{"compound": "LiHCl2", "space_group": "R-3m", "method": "HSE", "theoretical min. direct gap [eV]": 7.41}
{"compound": "anatase HfO2", "space_group": "I41/amd", "method": "HSE", "theoretical min. direct gap [eV]": 6.39, "mass density [g cm⁻³]": 8.29, "experimental value": "HfO2 (phase not stated): smallest direct gap 5.9 eV; HfO2 (tetragonal, P42/nmc): density 10.01 g/cm³ (high-temperature phase)"}
{"compound": "Tl2CdGeTe4", "space_group": "I-42m", "method": "HSE", "theoretical min. direct gap [eV]": 0.76}
{"compound": "B2S3", "space_group": "Cm", "method": "HSE", "theoretical min. direct gap [eV]": 3.50}
{"compound": "FrGeCl3", "space_group": "Cmc21", "method": "HSE", "theoretical min. direct gap [eV]": 2.54}
{"compound": "double perovskite InAgCs2F6", "method": "HSE", "theoretical min. direct gap [eV]": 4.14}
{"compound": "InI", "space_group": "Cmcm", "method": "r2SCANh", "theoretical min. direct gap [eV]": 2.06, "mass density [g cm⁻³]": 5.25, "experimental value": "density 5.32 g/cm³ (orthorhombic, 298 K)"}
{"compound": "Be3ZnPo4", "space_group": "I-42m", "method": "HSE", "theoretical min. direct gap [eV]": 1.85}